DFT results

formula  symmetry  system  functional  remark  result
Ru(0001), with a full layer of H in fcc hollows  -  Al atom (bonded to 3 Cl, and to Ru of the surface) of intact adsorbed AlCl3, coverage 0.99 per nm²  r2SCAN+rVV10  -  Al–Cl bond length 2.13 Å; aluminum–ruthenium bond distance to the surface 2.78 Å; vertical distance above the highest heavy atom of the adsorbate-free surface 2.9 Å
OH-terminated amorphous SiO2 (4.1 OH nm⁻²)  -  tricarbonyl(cycloheptatriene)molybdenum adsorbed on a full inhibitor layer of acetic acid (bound by AcOH + OH* → C2H3O2* + H2O; 3.4 per nm²), 1.45 nm² cell, gas at 10 Pa  transition-state theory on HSE06-D3(BJ)//r2SCAN+rVV10  not checked against measurements; one patch of a glass that a learned potential made; the slab has a lower form; with estimated vibrations  log10(θ) at adsorption-desorption equilibrium for the intact molecule, 250 °C, reactions ignored -7.4
gas-phase dissociative electron attachment e⁻ + nBuNH2 → NH2CH2CH2 + C2H5⁻  -  parent molecule: butylamine  r2SCAN-D4//ωB97X-D3(BJ)  not checked against measurements  thermodynamic threshold (T = 0 K) 3.76 eV
gaseous RuH2F2⁺  -  quartet, rearranged, cation of: difluorodihydridoruthenium  ωB97X-D3(BJ)  -  q_Hirshfeld(Ru) 0.86 e; minimum Hirshfeld atomic charge q(H) 0.02 e; max. Hirshfeld charge on one H atom 0.32 e; minimum Hirshfeld atomic charge q(F) -0.15 e; max. Hirshfeld charge on one F atom -0.06 e; Hirshfeld N_α − N_β for the Ru atom 2.67
hydroxylated m-ZrO2(-111) slab carrying 4.5 bridging OH per nm²  -  reaction O-H* + HfCl4 → O-HfCl3* + HCl at a full inhibitor layer of trimethoxy(propyl)silane (bound by Si(nPr)(OMe)3 + H* → SiC5H13O2* + CH4O; 2.3 per nm²), less one molecule per cell,, 1.33 nm² cell, gas at 10 Pa  transition-state theory on r2SCAN+rVV10  not checked against measurements; no saddle was found; the products lie above the transition state; with estimated vibrations  log10 of the reactive sticking coefficient at 250 °C 0.0
CHCHCC(a) → C2H2(a) + C2(a) on the molybdenum (111) surface  -  -  harmonic transition-state theory on rev-vdW-DF2  this method missed its lab check on barriers  decadic logarithm of the forward rate coefficient in s⁻¹ at 200 °C 7.6; decadic logarithm of the forward rate coefficient in s⁻¹ at 300 °C 8.5; decadic logarithm of the forward rate coefficient in s⁻¹ at 400 °C 9.2; log10 of the reverse rate coefficient in s⁻¹ per surface site at 300 °C, for unit coverages of the reacting species 1.7
diamond cubic Si  No. 227  Zn–Zn defect pair (ZnSi–ZnSi), charge +1, spin 1/2, about C2h symmetry, nucleus: Si with 4 Si at 2.35 to 2.36 Å, 5.9 Å from the atom with the most spin, mean of 4 alike  hybrid DFT (HSE06)  probably depends on the cell's size; sensitive to the k-mesh  net spin within the atom's Voronoi cell 0.007 electrons; p-projected spin magnetization within the atom's PAW sphere 0.004 electrons
non-crystalline Si3N4 with 4.3 surface NH2 and 4.3 surface NH per square nanometer  -  reaction N-H* + SiH3(NSi2H6) → N-SiH3* + disilazane, 1.16 nm² cell, gas at 10 Pa  transition-state theory on ωB97M-V//r2SCAN+rVV10  r2SCAN+rVV10 missed its lab check on sticking probabilities; its edge-sharing tetrahedra may be unusually reactive; one patch of a glass that a learned potential made; the slab has a lower form; with estimated vibrations  log10 of the site-normalised net rate (s⁻¹) at 150 °C, parallel reactions not considered -5.5; log10 of the site-normalised net rate (s⁻¹) at 250 °C, parallel reactions not considered -4.7; log10 of the site-normalised net rate (s⁻¹) at 350 °C, parallel reactions not considered -4.1; log10 of the site-normalised net rate (s⁻¹) at 450 °C, parallel reactions not considered -3.7